Simulation summary

Pt₂ZnGe₂ in P3̄m1, trigonal, (0001) facet, film 10.3 angstroms in thickness | r²SCAN+SOC | density of states within about 0.2 eV of the Fermi level 0.218 states/eV per atom
DyNiSi₂ in Cmcm, orthorhombic | mBEEF (remark: not the ground state) | density of states within about 0.2 eV of the Fermi level 1.016 states/eV per atom | spin polarisation near the Fermi level -65.60 % | largest spin moment on one atom 4.403 μB
Fe₄Pt₂Pd₃ in C2/m, monoclinic | r²SCAN+rVV10 | density of states within about 0.2 eV of the Fermi level 0.645 states/eV per atom | spin polarisation near the Fermi level -64.94 % | largest spin moment on one atom 3.352 μB
V3W6Cr2 in C2/m, (110) surface, 4.2 Å film | HSE06 hybrid DFT | density of states within about 0.2 eV of the Fermi level 0.722 states/eV per atom
MnTe₂ in P3̄m1, trigonal, two-dimensional (2D) nanosheet, 2-layer | LDA (VWN) | density of states within about 0.2 eV of the Fermi level 0.684 states/eV per atom | spin polarisation near the Fermi level -8.95 % | largest spin moment on one atom 3.068 μB
Fe₅Co₃Pd₂ in P4/mmm, tetragonal, (110) facet, film 7.7 angstroms in thickness | r2SCAN meta-GGA | density of states within about 0.2 eV of the Fermi level 0.481 states/eV per atom | largest spin moment on one atom 3.423 μB
BaAg₂Al in P6₃/mmc, hexagonal, (101̄0) facet, film 11.9 angstroms in thickness | v2-sregTM | density of states within about 0.2 eV of the Fermi level 0.656 states/eV per atom
HfGe₂ in Cmcm, orthorhombic, (110) facet, film 14.7 angstroms in thickness | HSE06 hybrid DFT | density of states within about 0.2 eV of the Fermi level 0.204 states/eV per atom
Cs2AuCdO in P21/m, (010) surface, 7.3 Å film | r2SCAN meta-GGA | density of states within about 0.2 eV of the Fermi level 0.358 states/eV per atom
ordered Zr₀.₆Ti₀.₄N in Immm, orthorhombic, (010) facet, film 4.4 angstroms in thickness | r²SCAN+D3(BJ)+SOC (remark: doubtful) | density of states within about 0.2 eV of the Fermi level 0.453 states/eV per atom
Zr₃Pt₂AuAl₃ in P6̄2m, hexagonal, (101̄0) facet, film 5.9 angstroms in thickness | HSE06 hybrid DFT | density of states within about 0.2 eV of the Fermi level 0.418 states/eV per atom
MgHf4N5 in I4/m | HSE12s | density of states within about 0.2 eV of the Fermi level 0.178 states/eV per atom
LaPtPdGa₂ in P4/nmm, tetragonal | r²SCAN+SOC | density of states within about 0.2 eV of the Fermi level 0.629 states/eV per atom
SrPdZnSn₂, thin film exposing the (100) face, slab thickness of about 9 Å, indexed in the ordered cell, Pd atoms nearest the surface replaced with Pt | r2SCAN meta-GGA (remark: doubtful) | density of states within about 0.2 eV of the Fermi level 0.524 states/eV per atom
Ti4MoC4 in I4/m, (001) surface, 4.3 Å film | DFT (PBEsol) | density of states within about 0.2 eV of the Fermi level 0.268 states/eV per atom
CaPtSn in P6̄2m, hexagonal, (101̄0) facet, film 19.1 angstroms in thickness | r2SCAN meta-GGA | density of states within about 0.2 eV of the Fermi level 0.417 states/eV per atom
YAu2In, (110) film, about 7 Å thick, with Ag for the outermost Au | DFT (PBEsol) | density of states within about 0.2 eV of the Fermi level 0.606 states/eV per atom
RhIn2 in P-62m, (10-10) surface, 19.2 Å film | r2SCAN meta-GGA | density of states within about 0.2 eV of the Fermi level 0.411 states/eV per atom
Hf5Fe4Cu in P4/mmm | DFT (PBEsol) | density of states within about 0.2 eV of the Fermi level 0.497 states/eV per atom | shear modulus (Hill average) 76.97 GPa | Young's modulus (Hill average) 201.5 GPa | elastic constant C11 323.3 GPa | elastic constant C12 101.7 GPa | elastic constant C13 109.8 GPa
Ta₆Zn₇ in R3̄m, rhombohedral, (101̄1) facet, film 12.8 angstroms in thickness | HISS | density of states within about 0.2 eV of the Fermi level 0.448 states/eV per atom
BaAuGa₂, thin film exposing the (001) face, slab thickness of about 14 Å, indexed in the ordered cell, Ga atoms nearest the surface replaced with In | HSE06 hybrid DFT | density of states within about 0.2 eV of the Fermi level 0.519 states/eV per atom
Co2NiAl3 in P3m1, (11-20) surface, 4.0 Å film | r2SCAN meta-GGA | density of states within about 0.2 eV of the Fermi level 0.644 states/eV per atom | spin polarisation near the Fermi level -16.53 % | largest spin moment on one atom 2.014 μB
CaAu₄Cd₂ in I4/mmm, tetragonal, (100) facet, film 7.1 angstroms in thickness | v2-sregTM (remark: doubtful) | density of states within about 0.2 eV of the Fermi level 0.370 states/eV per atom
Pd₈Ag, thin film exposing the (100) face, parent-cubic {110} orientation, thickness of about 8 Å, with replacement of the outermost palladium by platinum | DFT-LDA | density of states within about 0.2 eV of the Fermi level 2.002 states/eV per atom
RuTlOCl₄ in C2/m, monoclinic, two-dimensional (2D) nanosheet, 1-layer-thick film | HSE06 hybrid DFT (remark: doubtful) | density of states within about 0.2 eV of the Fermi level 0.388 states/eV per atom
TiIrO4, (110) film, about 9 Å thick ({100} on the underlying tetragonal axes), with Se for the outermost O | TM | density of states within about 0.2 eV of the Fermi level 0.472 states/eV per atom
RhCo in P2/m, monoclinic, (001) facet, film 6.3 angstroms in thickness | DFT-LDA | density of states within about 0.2 eV of the Fermi level 1.601 states/eV per atom | spin polarisation near the Fermi level -14.40 % | largest spin moment on one atom 1.768 μB
Au₃Ag₂In₂ in C2/m, monoclinic | DFT (PBEsol) | density of states within about 0.2 eV of the Fermi level 0.317 states/eV per atom
Ni₂CuAl₂ in R3m, rhombohedral, (112̄0) facet, film 6.7 angstroms in thickness | r2SCAN meta-GGA | density of states within about 0.2 eV of the Fermi level 0.615 states/eV per atom
Ni7Ge2Si in I4/mmm | r²SCAN+rVV10 | density of states within about 0.2 eV of the Fermi level 0.440 states/eV per atom
Co₂Ag₃Al₃ in Cm, monoclinic, (010) facet, film 4.3 angstroms in thickness | r2SCAN meta-GGA | density of states within about 0.2 eV of the Fermi level 0.368 states/eV per atom | spin polarisation near the Fermi level -15.05 % | largest spin moment on one atom 1.985 μB
SrLa₂Cu₆, thin film exposing the (101̄0) face, film thickness ca. 13 Å, Miller–Bravais indices {11-20} in the hexagonal parent, Ag substitution at the outermost Cu positions | r2SCAN meta-GGA | density of states within about 0.2 eV of the Fermi level 0.692 states/eV per atom